Simulation summary

[transition-state theory on ωB97M-V//r²SCAN+rVV10] amorphous SiO2 with 4.1 OH/nm², reaction O-H* + Zr(NMe2)4 → O-Zr(NMe2)3* + HNMe2 (Zr(NMe2)4 = tetrakis(dimethylamido)zirconium) at a full inhibitor layer of bis(dimethylamino)dimethylsilane (bound by SiMe2(NMe2)2 + H* → SiC4H12N* + C2H7N; 2.1 per nm²), in-plane cell area 1.45 nm², pressure of the gas 10 Pa (remark: not checked against measurements; one patch of a glass that a learned potential made; the slab has a lower form; with estimated vibrations): lg(r_net / s⁻¹) per site, competing pathways excluded, T = 150 °C = -1.4, lg(r_net / s⁻¹) per site, competing pathways excluded, T = 250 °C = -2.1, lg(r_net / s⁻¹) per site, competing pathways excluded, T = 350 °C = -2.6
[transition-state theory on r²SCAN+rVV10] beta-Si3N4 (0001) with 6.0 OH and 6.0 NH groups per nm², reaction Ru(tmm)(CO)3 → Ru(tmm)(CO)2* + CO (Ru(tmm)(CO)3 = tricarbonyl(trimethylenemethane)ruthenium) at a full inhibitor layer of bis(dimethylamino)dimethylsilane (bound by SiMe2(NMe2)2 + H* → SiC4H12N* + C2H7N; 2.0 per nm²), less one molecule per cell,, in-plane cell area 1.50 nm², pressure of the gas 10 Pa (remark: not checked against measurements; the reference layer relaxed to a lower form; the slab has a lower form; with estimated vibrations): lg(r_net / s⁻¹) per site, competing pathways excluded, T = 150 °C = -12.5, lg(r_net / s⁻¹) per site, competing pathways excluded, T = 250 °C = -10.1, lg(r_net / s⁻¹) per site, competing pathways excluded, T = 350 °C = -8.5
[transition-state theory on optB88-vdW//r²SCAN+rVV10] clean ruthenium (0001) surface, reaction AlMe2(OiPr) → AlMe(OiPr)* + Me* (AlMe2(OiPr) = isopropoxodimethylaluminium) at a full inhibitor layer of (dimethylamino)trimethylsilane (bound by SiMe3(NMe2) → SiC5H14N* + ½ H2; 1.9 per nm²), in-plane cell area 1.57 nm², pressure of the gas 10 Pa (remark: not checked against measurements; from a constrained structure, not a true saddle; the inhibitors move aside, over an unknown barrier; the product can fall back, so it assumes a further step that takes 1 s; the top may be a constrained point on the way into the layer; with estimated vibrations): lg(r_net / s⁻¹) per site, competing pathways excluded, T = 150 °C = -1.9, lg(r_net / s⁻¹) per site, competing pathways excluded, T = 250 °C = -3.0, lg(r_net / s⁻¹) per site, competing pathways excluded, T = 350 °C = -5.0
[transition-state theory on r²SCAN+rVV10] clean tungsten (110) surface, reaction AlMe2(OiPr) → AlMe(OiPr)* + Me* (AlMe2(OiPr) = isopropoxodimethylaluminium) at a full inhibitor layer of acetic acid (bound by AcOH → C2H3O2* + ½ H2; 7.4 per nm²), less one molecule per cell,, in-plane cell area 1.48 nm², pressure of the gas 10 Pa (remark: not checked against measurements; from a constrained structure, not a true saddle; the inhibitors move aside, over an unknown barrier; with estimated vibrations): lg(r_net / s⁻¹) per site, competing pathways excluded, T = 150 °C = -12.6, lg(r_net / s⁻¹) per site, competing pathways excluded, T = 250 °C = -10.8, lg(r_net / s⁻¹) per site, competing pathways excluded, T = 350 °C = -9.5
[transition-state theory on optB88-vdW//r²SCAN+rVV10] amorphous Al2O3 with 7.2 OH/nm², reaction O-H* + Hf(NO3)4 → O-Hf(NO3)3* + HNO3, in-plane cell area 1.11 nm², pressure of the gas 10 Pa (remark: r2SCAN+rVV10 missed its lab check on sticking probabilities; includes a surface proton's move; one patch of a glass that a learned potential made; other bonds change too; the slab has a lower form): lg(r_net / s⁻¹) per site, competing pathways excluded, T = 150 °C = 1.1, lg(r_net / s⁻¹) per site, competing pathways excluded, T = 250 °C = 3.6, lg(r_net / s⁻¹) per site, competing pathways excluded, T = 350 °C = 4.0, lg(r_net / s⁻¹) per site, competing pathways excluded, T = 450 °C = 4.0